r2SCAN+rVV10 run on C15 ZrCr₂, Y_Zr defect, 1 out of 8 (remark: doubtful: the average over energy may be far from the value at the Fermi level itself, and can even change the other way) finished: density of states N(E) averaged over approximately EF ± 0.4 eV = 0.890 states/eV per atom
PBEsol run on Fe3 O4 [I4₁/amd], Pb_Fe defect (6-fold site), 1 out of 12 (remark: doubtful: the cells may be in different spin or electronic states, so their differences needn't come from the stated change) finished: density of states N(E) averaged over approximately EF ± 0.4 eV = 0.793 states/eV per atom, spin polarisation of the electronic states near the Fermi level = -47.00 %, M_tot per cell = 41.67 Bohr magnetons, maximum local spin moment = 3.711 Bohr magnetons
PBEsol run on Ca3Au2Zn2Sb4 [P-3m1] finished: density of states N(E) averaged over approximately EF ± 0.4 eV = 0.145 states/eV per atom
r2SCAN run on P1 Si1 Te2 Y4 [P2/m], As_Si defect, 1 out of 4 finished: density of states N(E) averaged over approximately EF ± 0.4 eV = 0.300 states/eV per atom
r2SCAN run on Au1 Pd8 Y3 [Cm] finished: density of states N(E) averaged over approximately EF ± 0.4 eV = 0.446 states/eV per atom
r2SCAN run on Hf3ZrC2N2 [C2/m] finished: density of states N(E) averaged over approximately EF ± 0.4 eV = 0.218 states/eV per atom
r2SCAN run on Al5 Mo1 [R3̄c], Bi_Mo defect, 1 out of 8 finished: density of states N(E) averaged over approximately EF ± 0.4 eV = 0.339 states/eV per atom
MS0 run on Mo1 Nb1 S2 Se2 [Imm2], I_S defect (next to 3 Nb), doped with 25% iodine finished: density of states N(E) averaged over approximately EF ± 0.4 eV = 0.277 states/eV per atom
vdW-DF2 run on AsS [C2/m], Br substituting for S, 1 in 24 finished: density of states N(E) averaged over approximately EF ± 0.4 eV = 0.163 states/eV per atom
vdW-DF3-opt1 run on Al1 Co1 Si1 [F4̄3m], Va_Si⁰ defect, supercell of 24 atoms finished: density of states N(E) averaged over approximately EF ± 0.4 eV = 0.620 states/eV per atom
r2SCAN run on MgZn2-type UNi₂, Va_Ni⁰ defect (site 2 of 2), supercell of 36 atoms finished: density of states N(E) averaged over approximately EF ± 0.4 eV = 1.378 states/eV per atom, spin polarisation of the electronic states near the Fermi level = 31.11 %, M_tot per cell = 20.08 Bohr magnetons, maximum local spin moment = 1.569 Bohr magnetons
HSE06 run on Ag3 Al5 [P4mm], Pb_Al defect (site 5 of 5), 1 out of 20 finished: density of states N(E) averaged over approximately EF ± 0.4 eV = 0.286 states/eV per atom